Compound, System, Theory, Remark, Ea (from the adsorbed state) [eV], TS energy relative to isolated reactants [eV], Transition-state energy relative to the adsorbed products [eV]
α-cristobalite SiO2(101) with 4.9 single silanols per nm², "etch step (*CH2)SiF3 + HF(g) + H2O(g) → *CH3 + H2O(g) + SiF4(g) (HF breaking the last Si-C back bond, with H2O as the proton's relay), 1.63 nm² cell", HSE06-D3(BJ)//r2SCAN+rVV10 with a ωB97M-V cluster correction, r2SCAN+rVV10 missed its lab check on barriers, 1.90, 0.57, 2.25